Computed values

Within MS0, Be₅Pt (space group F4̄3m) (-3.6% equibiaxial strain in (001)) is found to have an E_strained − E_unstrained of 36.12 meV per atom and a ⟨σ_∥⟩ (tension positive) of -19.66 GPa.
Within DFT-r2SCAN, ordered HgSe₀.₈Te₀.₂ (space group R3m) (ε_[0001] = +2.4%, uniaxial) is found to have an E_strained − E_unstrained of 3.066 meV per atom and an applied uniaxial stress (σ > 0 for tension) of 1.353 GPa.
TlTeS (space group P1) (+0.75% equibiaxial strain in (001)) was studied in r2SCAN+SOC, where its E_strained − E_unstrained equals 0.223 meV per atom and its ⟨σ_∥⟩ (tension positive) equals 0.155 GPa.
Within DFT-r2SCAN, RbAlPH (space group P6₃mc) (-3% equibiaxial strain in (0001)) is found to have an E_strained − E_unstrained of 14.37 meV per atom and a ⟨σ_∥⟩ (tension positive) of -3.657 GPa.
Within DFT (LDA), ordered Ba₀.₂₅Sr₀.₅Ca₀.₂₅Se (space group Cmmm) (-0.75% equibiaxial strain in (010)) is found to have an E_strained − E_unstrained of 1.540 meV per atom and a ⟨σ_∥⟩ (tension positive) of -0.997 GPa.
ordered Mg₀.₆Zn₀.₄O (space group R3̄m) (+1.6% equibiaxial strain in (0001)) was studied in GAM, where its E_strained − E_unstrained equals 4.661 meV per atom and its ⟨σ_∥⟩ (tension positive) equals 5.113 GPa.
Within DFT-r2SCAN, rutile germanium(IV) oxide (under +3% shear between [001] and [110]) is found to have an E_strained − E_unstrained of 4.141 meV per atom and a shear stress τ of 4.754 GPa.
Within MACE-MPA-0 (machine-learned potential), Cu3Au-type ZrPt₃ (-0.75% equibiaxial strain in (001)) is found to have an E_strained − E_unstrained of 2.006 meV per atom and a ⟨σ_∥⟩ (tension positive) of -2.623 GPa.
Within r2SCAN+D4, diindium trioxide (space group C2/m) (ε_[100] = -1.5%, uniaxial) is found to have an E_strained − E_unstrained of 1.006 meV per atom and an applied uniaxial stress (σ > 0 for tension) of -1.761 GPa.
ScBi₂SbS₆ (space group P1) (ε_[001] = +1.2%, uniaxial) was studied in DFT-r2SCAN, where its E_strained − E_unstrained equals 0.535 meV per atom and its applied uniaxial stress (σ > 0 for tension) equals 0.486 GPa.
Within rigid-ion Morse (force field), ordered Mg₀.₅Zn₀.₅O (space group R3̄m) (ε_[0001] = -0.8%, uniaxial) is found to have an E_strained − E_unstrained of 0.521 meV per atom and an applied uniaxial stress (σ > 0 for tension) of -2.244 GPa.
Li₁₀N₃Br (space group P6̄m2) (+2% equibiaxial strain in (0001)) was studied in MACE-MPA-0+D3(BJ) (machine-learned potential), where its E_strained − E_unstrained equals 3.502 meV per atom and its ⟨σ_∥⟩ (tension positive) equals 2.181 GPa.